Simulation summary

PBEsol gives triclinic Zr2Mo3WO16 [No. 1] a threshold energy for strong absorption (10 per micrometer) of 3.364 eV, a spectral reflectance at 589 nm of 19.55 %, a refractive index at 589 nm of 2.585, an extinction coefficient κ (λ = 589 nm) of 0.000, a refractive index at 193 nm of 2.066 and an extinction coefficient κ (λ = 193 nm) of 1.291.
sX-LDA predicts that the (001) surface of Mg2PdSn2 [I41/amd] (9.8 Å film) (remark: doubtful) has a work function Φ of 4.18 eV.
HSE06 predicts that hexagonal Sc3MnAl3Si2 [No. 189] (remark: not the ground state) has a N(E) within ~0.2 eV of EF of 0.391 states/eV per atom, a spin polarization near the Fermi level of -17.66 % and a largest atomic spin magnetic moment of 3.422 μB.
HSEsol predicts that orthorhombic Sr3SeTe2 [No. 71] has a calculated band gap of 2.43 eV.
WC predicts that the (101) surface of Sc3Ir2Ni [P4/mmm] (12.0 Å film) has a N(E) within ~0.2 eV of EF of 0.469 states/eV per atom.
PBEsol gives a (010)-oriented monoclinic NiCu2Sn4 surface [No. 12] (6.2-Å-thick slab) a surface formation energy of 1.00 J/m^2.
HSE06 predicts that a neutral Sr-on-Ca antisite in Sr3Ca2Sb3 [P63/mcm] (32-atom cell) has a N(E) within ~0.4 eV of EF of 0.239 states/eV per atom.
WC gives aluminum-site iridium in FeSi-type PtAl (1/32 substitution) (remark: doubtful: it includes the strain energy of another functional's geometry) a substitution energy E_sub of 3.26 eV.
PBE0 gives a neutral vacant nitrogen site (next to 3 Sc and 1 Sn) in monoclinic Sc2ZnSnN4 [No. 6] (32-atom host supercell) a calculated E_LUMO − E_HOMO of 1.371 eV, a cell spin magnetic moment of 1 μB and a largest atomic spin magnetic moment of 0.067 μB.
TASK gives the (110) surface of La2AsSb [P4/mmm] (18.9 Å film) an electron affinity χ of 3.28 eV.
DD-RSH-CAM predicts that oxygen-site selenium (site 3 of 4) in orthorhombic LiHZnCO4 [No. 31] (1/16 substitution) has a calculated largest gap near EF of 6.691 eV and a calculated E_LUMO − E_HOMO of 6.691 eV.
BLYP gives orthorhombic Zr2CrTi2Mn [No. 63] a calculated band gap of 0.00 eV.